DFT results

clean Mo(110), surface Mo atom (bonded to H and 10 Mo, and to B of the adsorbate; 0.1 Å above the adsorbate-free surface's top heavy atom; one of 3 alike) beside reacted B2H6 (split into B2H5 (on Mo) and H (on Mo)), surface coverage 0.89 nm⁻² by RPBE ΔSCF on r²SCAN+rVV10 geometries (remark: its lab check passed, but had no case like this; other products may be lower) -> core-level Mo 3d5/2 binding energy (from the Fermi level, calibrated to one measured line) 227.81 eV, core-level Mo 3d5/2 binding-energy shift (relative to the substrate's own line) -0.09 eV